DFT results

At the DSH level, K3YV2O8 (P-3m1) (on the lattice of K3ScV2O8) shows a calculated E_g of 7.2 eV.